Computed values

Y2Zn5Si (yttrium zinc silicide) in Cmcm, (130) surface plane by DFT-r2SCAN => electron work function 3.7 eV
intermetallic BaMg5Sn2 in Immm, (103) surface plane by DFT-r2SCAN => electron work function 3.9 eV
intermetallic Mn5Co6Ga in Cmmm, (132) surface plane by DFT-r2SCAN => electron work function 4.4 eV